Simulation summary

Task: estimate the r²SCAN result for Ta₃W (space group #225) (cell parameters taken from V₃W) (remark: without LO-TO splitting).
Answer: highest Γ-point phonon frequency 259 cm^-1